First-principles data

- V2N (space group P-31m), interstitial H, under 1 bar of H2, if no compound forms: RPBE on rescaled r2SCAN geometries (remark: not checked against measurements) log10 of the solubility in H atoms per host atom (100 °C) -5.3, log10 of the solubility in H atoms per host atom (400 °C) -4.7, log10 of the solubility in H atoms per host atom (800 °C) -4.4
- HfO2 (space group Pca21), interstitial Li: HSE06 distance from the Li atom to its nearest neighbour, O (charge +1) 1.76 Å
- underdense amorphous InGaZnO4 of density 5.24 g/cm³, O atom (bonded to 2 In, 1 Ga and 1 Zn; to 1 In, 1 Ga and 2 Zn without the defect; 2.50 Å from the defect) at an O vacancy holding one H (charge +1; as H on metal; the missing O was bonded to 2 In and 1 Zn; nearest metals In at 2.0 Å, In at 2.1 Å, Zn at 2.2 Å, Zn at 3.1 Å and Ga at 3.2 Å): LAK on r2SCAN geometries (remark: such values missed their lab check; a learned potential made the glass) quadrupole coupling C_Q of ¹⁷O -3.43 MHz
- the gas-phase reaction SiBr3 → SiBr2 + Br: a collision-limit estimate on ωB97M(2)//PBE0-D3(BJ) (remark: not checked against measurements) log10 of an upper bound on the high-pressure rate constant in s⁻¹ (200 °C) -6.1, log10 of an upper bound on the high-pressure rate constant in s⁻¹ (300 °C) -2.2, log10 of an upper bound on the high-pressure rate constant in s⁻¹ (400 °C) 0.5
- neutral Nb atom interacting with a neutral Sb atom in vacuum, most stable electronic state found: scalar-relativistic r2SCAN highest occupied orbital energy (1.4 Å apart) -3.29 eV, highest occupied orbital energy (1.5 Å apart) -3.67 eV, highest occupied orbital energy (1.6 Å apart) -4.16 eV, highest occupied orbital energy (1.8 Å apart) -3.98 eV, highest occupied orbital energy (2 Å apart) -4.69 eV, highest occupied orbital energy (2.2 Å apart) -4.92 eV
- amorphous Si3N4 with surface densities of 4.3 NH2 and 4.3 NH per nm², reaction N-H* + Si(nBu)(OH)3 → N-Si(nBu)(OH)2* + H2O (Si(nBu)(OH)3 = butyltrihydroxysilane), 1.16 nm² surface unit cell: HSE06-D3(BJ)//r2SCAN+rVV10 (remark: r2SCAN+rVV10 missed its lab check on barriers; its edge-sharing tetrahedra may be unusually reactive; one patch of a glass that a learned potential made; the slab has a lower form) activation barrier (from the adsorbed state) 1.62 eV, transition-state energy (relative to the separated reactants) 0.08 eV
- pristine Cu(111), pentakis(dimethylamido)tantalum adsorbed, 0.88 nm² surface unit cell: r2SCAN+rVV10 (remark: crowded by its periodic images) shortest distance from the molecule's H to the surface's Cu 2.33 Å, net Bader charge of the adsorbed molecule 0.00 e
- regular Al–O bond near the amorphous Al2O3/bixbyite In2O3(001) heterojunction, 0.4 Å into the amorphous Al2O3 from interface 1, total charge 0, reaction: Al-O + H2 → Al-H + H-O: r²SCAN (remark: one path at one site in one model; the bonds that change differ from those named; only H's modes are counted, with one too many at the saddle; not checked against measurements) zero-point correction to the forward barrier (with hydrogen) -0.009 eV, zero-point correction to the forward barrier (with deuterium) -0.007 eV, zero-point correction to the reverse barrier (with hydrogen) -0.064 eV, zero-point correction to the reverse barrier (with deuterium) -0.045 eV, zero-point correction to the reaction energy (with hydrogen) 0.055 eV, zero-point correction to the reaction energy (with deuterium) 0.039 eV
- amorphous In-Ga-Zn oxide (In:Ga:Zn = 3:1:2), O atom (bonded to 2 In and 1 Ga; 3.42 Å from the defect) at an O vacancy (charge 0; the missing O was bonded to 1 In and 3 Zn; nearest metals In at 1.7 Å, Zn at 2.0 Å, Zn at 2.3 Å, Zn at 2.5 Å and Zn at 3.4 Å): HSE06 on r2SCAN geometries (remark: such values missed their lab check; a learned potential made the glass; it may ionize in a larger cell) quadrupole coupling C_Q of ¹⁷O 5.58 MHz
- Si–O bond cleavage in Si(OH)2F-OSiH3 (a cluster model of SiO2) by NH3 in aqueous solution, 1 M etchant, 3 more waters treated explicitly, associative channel: ωB97M-V/SMD//B3LYP-D4 (remark: this method missed its lab check) electronic energy of the third intermediate relative to the separated reactants (adduct) -8.5 kJ/mol, electronic energy of the fourth transition state relative to the separated reactants (Si-O breaks) -2.3 kJ/mol, electronic energy of the product complex relative to the separated reactants -49.0 kJ/mol
- unpassivated MgO(100) surface, ligand transfer O* + CCl4 → O-CCl3* + Cl*, which hands Cl to a top Mg atom (originally bonded to 5 O), surface unit cell of 1.41 nm²: rev-vdW-DF2//r2SCAN+rVV10 (remark: not checked against measurements; a lower path may exist; a structure isn't fully relaxed; its electronic state is in doubt; the ligand ends on another atom; the saddle may be that of another motion) activation barrier (from the adsorbed state) 1.55 eV, transition-state energy (relative to the separated reactants) 1.15 eV, reverse barrier 2.36 eV, overall barrier (largest rise from any state to a later one) 1.55 eV
- tetragonal Re2Al (space group I4/mmm, no. 139), Al-site vacancy (V_Al): PBEsol + dilute-defect thermodynamics (remark: the same calculation in r2SCAN missed its lab check on diffusion in compounds) effective (Arrhenius) formation energy at 300 °C (stoichiometric crystal) 2.97 eV, effective (Arrhenius) formation energy at 300 °C (0.2 at.% excess Al) 3.91 eV, effective (Arrhenius) formation energy at 300 °C (0.2 at.% excess Re) 2.03 eV
- magnesium-doped HfO2, monoclinic P21/c polymorph, 3.12% cation-site substitution, 1.56% of O sites vacant as compensation, lattice-matched to the polar phase's (111) plane under -3% biaxial strain, own minimum-energy orientation, cation disorder from a single Hf31MgO63 SQS: r2SCAN+rVV10 (remark: the monoclinic phase is strongly distorted) density 10.119 g/cm³, effective polar phonon frequency 315 cm-1
- alpha-Al2O3 (space group R-3c), La on Al's site, charge +2, spin 1, about C1 symmetry, nucleus: Al with 6 O at 1.84 to 1.98 Å, 1.88 Å from the atom with the most spin: r2SCAN on HSE06 geometries net spin on the atom (in its Voronoi cell) -0.005 electrons
- o-phase Hf0.5Zr0.5O2(100) on an amorphous SiO2 layer, O atom (bonded to 2 Zr at 2.04 to 2.08 Å and 1 Hf at 2.15 Å; 1.9 Å into the orthorhombic Hf0.5Zr0.5O2 from the interface) in a stack: HSE06 (remark: one small model of the interface; the alloy is an ordered stand-in) intrinsic-atomic-orbital (IAO) charge of O (ground state) -0.77 e
- gas-phase dissociation GaMe2(SiMe3)⁻ → GaMe(SiMe3) + CH3⁻: ωB97M-V//ωB97X-D3(BJ) (remark: not checked against measurements) dissociation energy at 0 K 3.23 eV